Relaxed structures from a DFT study of Sc on Si's site next to Si on C's site in SiC (P63mc); 4H polytype, on the Si site with 4 C at 1.88 to 1.89 Å and the C site with 4 Si at 1.89 Å

They can include metastable forms, forms that only their symmetry keeps from distorting, and reference structures, such as a clean host or a free molecule. Many lattices were held, and may come from another functional. Learned potentials proposed many of the starting structures, and made any amorphous part.

A supercell with the defect (79 C, 1 Sc and 80 Si atoms, charge +3), relaxed in r2SCAN:
160
Lattice="-6.1558 10.6622 0 7.6948 -2.6655 -10.0772 -12.3116 -5.3311 0" pbc="T T T"
Si -3.086 -5.331 -10.07
Si -7.688 -2.665 -10.068
Si -4.619 -2.663 -10.067
Si -1.546 -2.661 -10.072
Si -9.219 -0.002 -10.075
Si -6.153 0.01 -10.073
Si -3.082 0.007 -10.069
Si 6.149 -0.007 -10.067
Si -10.774 2.662 -10.067
Sc -2.539 5.024 -9.049
C -6.181 -5.36 -8.18
C -3.098 -5.327 -8.182
C 4.562 -2.776 -8.204
C -7.693 -2.661 -8.181
C -4.632 -2.662 -8.179
C 1.499 -2.655 -8.194
C -1.567 -2.649 -8.184
C -9.226 0.006 -8.191
C -6.141 0.035 -8.185
C -3.087 0.031 -8.181
C -0.011 0.005 -8.194
C 3.067 -0.016 -8.193
C -10.787 2.652 -8.183
C -7.695 2.682 -8.197
C -1.532 2.693 -8.205
C 1.545 2.66 -8.194
C -4.561 2.77 -8.211
C -0.005 5.31 -8.201
C -6.193 5.365 -8.199
Si -4.631 -6.232 -7.559
Si -6.167 -3.562 -7.558
Si -3.1 -3.548 -7.558
Si -0.044 -3.528 -7.559
Si -7.687 -0.874 -7.56
Si -4.621 -0.878 -7.558
Si -1.552 -0.872 -7.561
Si 1.521 -0.876 -7.552
Si 4.583 -0.921 -7.56
Si -9.233 1.779 -7.556
Si -6.151 1.823 -7.566
Si 0.017 1.77 -7.563
Si 3.082 1.77 -7.562
Si 1.568 4.431 -7.562
Si -7.72 4.451 -7.563
Si -3.071 1.806 -7.549
Si -4.698 4.537 -7.47
Si -3.193 7.128 -7.458
Si -0.005 7.084 -7.54
Si -1.308 4.319 -7.245
C -7.71 -6.243 -5.675
C -9.244 -3.565 -5.673
C -6.164 -3.558 -5.651
C -10.765 -0.887 -5.663
C -7.693 -0.882 -5.67
C -4.619 -0.882 -5.652
C -1.543 -0.882 -5.67
C 1.531 -0.897 -5.662
C -9.229 1.781 -5.664
C -6.144 1.802 -5.68
C -3.069 1.801 -5.661
C -0.003 1.773 -5.664
C -10.778 4.435 -5.669
C -7.687 4.448 -5.675
C -6.158 7.109 -5.67
C -3.089 -3.549 -5.65
C -12.315 1.759 -5.649
C -4.615 4.46 -5.622
C -3.091 7.101 -5.613
C -1.488 4.416 -5.467
Si -6.171 -5.352 -5.073
Si -7.717 -2.666 -5.072
Si -4.629 -2.661 -5.072
Si -1.532 -2.661 -5.071
Si -6.162 0.025 -5.075
Si -3.072 0.018 -5.065
Si -9.23 5.32 -5.074
Si -12.261 0.008 -4.956
Si -9.228 0.006 -5.039
Si -0.001 -0.003 -5.039
Si 3.069 -0.009 -5.043
Si -1.522 2.624 -4.961
Si -13.846 2.656 -5.022
Si -10.77 2.661 -5.039
Si -7.692 2.674 -5.048
Si -4.611 2.671 -5.029
Si 1.538 2.663 -5.038
Si -6.165 5.344 -5.024
Si -3.071 5.328 -4.983
Si -4.634 8 -5.014
C -9.239 -5.335 -3.155
C -7.741 -2.672 -3.186
C -6.168 0.043 -3.188
C -3.069 0.032 -3.18
C -7.689 2.671 -3.158
C -12.341 5.305 -3.187
C -9.207 5.308 -3.191
C -7.658 7.986 -3.187
C -10.786 -2.667 -3.149
C -4.63 -2.66 -3.075
C -12.294 0.007 -3.096
C -9.236 0.005 -3.147
C 0 -0.002 -3.147
C -13.852 2.656 -3.14
C -10.772 2.664 -3.148
C -4.613 2.668 -3.146
C -1.537 2.651 -3.099
C -6.149 5.331 -3.147
C -3.074 5.327 -3.115
C -4.611 7.993 -3.138
Si -6.312 -1.687 -2.623
Si -2.945 -1.707 -2.624
Si -10.772 6.066 -2.63
Si -10.775 -4.442 -2.516
Si -7.711 -4.447 -2.536
Si -12.31 -1.778 -2.492
Si -9.267 -1.769 -2.52
Si -13.846 0.887 -2.492
Si -10.764 0.896 -2.491
Si -7.711 0.909 -2.522
Si -4.617 0.9 -2.529
Si -1.523 0.89 -2.496
Si -12.317 3.533 -2.518
Si -9.227 3.534 -2.531
Si -3.076 3.55 -2.494
Si -15.385 3.553 -2.514
Si -6.152 3.553 -2.518
Si -7.679 6.211 -2.543
Si -4.61 6.218 -2.502
Si -6.129 8.89 -2.522
Si -4.663 -2.642 -1.169
C -6.184 -1.761 -0.685
C -10.758 6.195 -0.732
C -7.673 6.207 -0.652
C -9.204 8.88 -0.729
C -10.779 -4.442 -0.621
C -12.317 -1.78 -0.604
C -9.239 -1.774 -0.624
C -13.847 0.897 -0.606
C -10.771 0.899 -0.604
C -7.693 0.885 -0.626
C -4.619 0.879 -0.635
C -1.548 0.869 -0.605
C -9.229 3.546 -0.631
C -6.152 3.547 -0.626
C -15.384 3.559 -0.623
C -12.307 3.571 -0.622
C -3.079 3.551 -0.608
C -13.852 6.229 -0.641
C -4.61 6.22 -0.615
C -6.144 8.885 -0.626
Si -7.713 -2.672 -0.01
Si -6.153 0.013 -0.007
Si -3.095 -0.006 -0.022
Si -7.687 2.66 -0.002
Si -4.616 2.664 -0.001
Si -15.397 5.333 -0.006
Si -12.323 5.349 -0.032
Si -9.185 5.303 -0.044
Si -6.133 5.318 -0.003
Si -7.642 7.967 -0.04
